Calculated properties

amorphous Ga-Zn-O with Ga:Zn = 5:1, Ga atom (bonded to 5 O; 3.60 Å from the defect) at interstitial H (charge -1; as H on metal; nearest metals Ga at 1.6 Å, Ga at 2.4 Å, Ga at 2.9 Å, Ga at 3.0 Å and Zn at 3.1 Å) by HSE06 on r2SCAN geometries (remark: such values missed their lab check; a learned potential made the glass; usually not the lowest form at this charge) => ⁷¹Ga NMR quadrupolar coupling parameter C_Q 13.8 MHz
amorphous InGaZnO4, Ga atom (bonded to 4 O; 3.52 Å from the defect) at an O vacancy holding one H (charge -1; as H on metal; the missing O was bonded to 3 In and 1 Zn; nearest metals Zn at 1.6 Å, In at 1.9 Å, In at 2.4 Å, In at 2.4 Å and Ga at 3.5 Å) by HSE06 on r2SCAN geometries (remark: such values missed their lab check; a learned potential made the glass; metals trap two of the electrons, and in HSE06 such forms are almost never as stable as charge +1) => ⁷¹Ga NMR quadrupolar coupling parameter C_Q 13.6 MHz
amorphous In-Ga-Zn oxide (In:Ga:Zn = 1:1:4), Ga atom (bonded to 4 O; 3.43 Å from the defect) at interstitial H (charge -1; as H on metal; nearest metals Zn at 1.6 Å, Zn at 1.8 Å, In at 2.9 Å, Zn at 3.0 Å and In at 3.3 Å) by LAK on r2SCAN geometries (remark: such values missed their lab check; a learned potential made the glass; usually not the lowest form at this charge) => ⁷¹Ga NMR quadrupolar coupling parameter C_Q -18.0 MHz
amorphous InGaZnO_x (In/Ga/Zn molar ratio 1/3/2), Ga atom (bonded to 4 O; 3.67 Å from the defect) at interstitial H (charge -1; as a hydroxyl; nearest metals Ga at 2.4 Å, Zn at 2.5 Å, In at 3.1 Å, Ga at 3.4 Å and Zn at 3.7 Å) by HSE06 on r2SCAN geometries (remark: such values missed their lab check; a learned potential made the glass; it may ionize in a larger cell; metals trap two of the electrons, and in HSE06 such forms are almost never as stable as charge +1) => ⁷¹Ga NMR quadrupolar coupling parameter C_Q -10.8 MHz
amorphous InGaZnO_x (In/Ga/Zn molar ratio 2/2/1), Ga atom (bonded to 4 O; 2.80 Å from the defect) at interstitial H (charge -1; as a hydroxyl; nearest metals Zn at 2.5 Å, Ga at 2.5 Å, In at 2.7 Å, Ga at 2.8 Å and Ga at 2.8 Å) by LAK on r2SCAN geometries (remark: such values missed their lab check; a learned potential made the glass; metals trap two of the electrons, and in HSE06 such forms are almost never as stable as charge +1) => ⁷¹Ga NMR quadrupolar coupling parameter C_Q -18.6 MHz
amorphous In-Ga-O with In:Ga = 1:5, Ga atom (bonded to 4 O at 1.81 to 1.88 Å) (the lower in coupling of 2 such), sample 2, generated by quenching, no defect introduced by DFT-r2SCAN (remark: such values missed their lab check; a learned potential made the glass) => ⁷¹Ga NMR quadrupolar coupling parameter C_Q -18.2 MHz, quadrupole asymmetry parameter η 0.07
am-Ga2O3, Ga atom (bonded to 5 O; to 4 O without the defect; 2.49 Å from the defect) at interstitial H (charge +1; as a hydroxyl; nearest metals Ga at 2.4 Å, Ga at 2.5 Å, Ga at 2.5 Å, Ga at 2.7 Å and Ga at 2.8 Å) by DFT-r2SCAN (remark: such values missed their lab check; a learned potential made the glass) => ⁷¹Ga NMR quadrupolar coupling parameter C_Q -19.3 MHz, quadrupole asymmetry parameter η 0.42
amorphous InGaZnO_x (In/Ga/Zn molar ratio 1/4/1), Ga atom (with a share of the trapped electrons; neighbours O at 1.92, 1.94 and 1.96 Å; nearest metal In at 2.74 Å; 1.7 Å from the defect) at an O vacancy holding one H (charge -1; as H on metal; the missing O was bonded to 1 In and 2 Ga; nearest metals Ga at 1.7 Å, In at 1.8 Å, Ga at 2.3 Å, Ga at 3.2 Å and Ga at 3.3 Å) by DFT-r2SCAN (remark: such values missed their lab check; a learned potential made the glass; metals trap two of the electrons, and in HSE06 such forms are almost never as stable as charge +1) => ⁷¹Ga NMR quadrupolar coupling parameter C_Q 23.9 MHz, quadrupole asymmetry parameter η 0.56